{"compound": "O9 Pb3 Ti2 Zr1", "space_group": "#6", "system": "Sb on the Pb site (4-fold site), substitution level 1/6", "method": "DFT (PBEsol)", "largest spin moment on one atom [μB]": 0.257}
{"compound": "Bi1 Sb1 Se1 Te2", "space_group": "#11", "system": "two-dimensional crystal, 2 layers thick", "method": "PBE+D3(BJ)", "mean electron effective mass [m_e]": 0.09}